DFT results

ZnInGaO4 (R3m), Ti on Ga's site, ordered model, charge +1, no free-carrier scattering, 1e20 defects/cm³ | HSE06 (partly with r²SCAN force constants) + T-matrix and Boltzmann transport (remark: the same calculation in r2SCAN missed its lab check on dopants that give free carriers; the defect's scattering is probably a little low; the real, disordered material conducts heat much less well) | lattice thermal conductivity at 300 K (along c) 17.4 W/(m K)
H interstitial near the amorphous La2O3/amorphous SiO2 interface, charge-dependent bonding (+1: 1 La + 1 O, -1: 4 La), 2.8 Å within a-La2O3 from interface 1 | DFT-HSE06 (remark: one site in one model; its depth differs with its charge) | net spin moment (charge state -1) 0.00 μB | length of the H atom's shortest bond, to La (charge state -1) 2.423 Å | intrinsic atomic orbital (IAO) charge of the H atom (charge state -1) -0.29 e
wurtzite GaN (P63mc), Mn on Ga's site next to a vacancy of Ga, charge +2, spin 5/2, about Cs symmetry, nucleus: Mn with 4 N at 1.68 to 1.87 Å, part of the defect and with the most spin | DFT-HSE06 (remark: not checked against measurements; a state with opposed spins is lower; the ground state is unsure; the sign means little, as η is near 1) | quadrupole coupling eQVzz/h of ⁵⁵Mn 26.4 MHz | field-gradient asymmetry η 0.96
gas-phase exchange reaction Ti(N(CH3)2)4 + SiH2I2 → Ti(N(CH3)2)3I + SiH2IN(CH3)2 | ωB97X-D3(BJ) | Ti-I distance (new bond in the first product) 2.63 Å | Ti-I Mayer bond order (new bond in the first product) 0.97 | Hirshfeld charge on the Ti in the first product 0.41 e | Si-N distance (new bond in the second product) 1.70 Å | Si-N Mayer bond order (new bond in the second product) 1.20 | Hirshfeld charge on the Si in the second product 0.32 e
CN adsorbed on Al/Co-terminated CoAl(110) precovered with 3.3 I per nm², 0.91 nm² cell | RPBE//rev-vdW-DF2 (remark: the same calculation in rev-vdW-DF2 missed its lab check on clean surfaces) | formation energy (against CH4(g), NH3(g) and H2(g)) 2.09 eV | change in adsorption energy from the clean surface (positive if weaker) -0.13 eV
wurtzite BeO, antimony interstitial migration, path: the lowest for long-range travel within one plane, charge -1 | DFT-HSE06 (remark: a rival form or path lies close; not checked against measurements) | migration volume (positive if pressure raises the barrier) 1.7 Å³ | slope of the migration barrier with tensile biaxial strain in the (001) plane 144 meV/% | slope of the migration barrier with tensile strain under uniaxial stress along [100] (minimum over orientations) 2 meV/% | slope of the migration barrier with tensile strain under uniaxial stress along [100] (maximum over orientations) 111 meV/%
TiO2(101) (anatase, clean surface), ordered monolayer of the phosphonic acid C11H26NO3P (R-PO(OH)2 → RPO3H* + H*, R = 11-aminoundecyl, H* on a surface anion), grafting density 3.45 molecules/nm², 2 per simulation cell | rev-vdW-DF2 | number of gauche bonds in the tails 0 per cell | mean number of bonds to the surface 1.5 per molecule | mean bond length from the molecule's O to the surface's Ti 2.00 Å
diamond-cubic Ge, complex formed by substitutional gallium and a fluorine interstitial defect (Ga_Ge–F_i), at the measured lattice, charge 0, C1 but nearly Cs symmetry, local vibrational mode: the 2nd highest of 2 | DFT-r2SCAN | share of the mode's kinetic energy (on a Ga 1.95 Å from the defect's F) 0.32 | share of the mode's kinetic energy (on a Ge 1.86 Å from the defect's F) 0.19 | share of the mode's kinetic energy (on the defect's F) 0.11 | share of the mode's kinetic energy (on a nearby Ge, the highest in share of 3 such) 0.10 | share of the mode's kinetic energy (on a nearby Ge, the 2nd highest in share of 3 such) 0.09 | share of the mode's kinetic energy (on a nearby Ge, the 3rd highest in share of 3 such) 0.07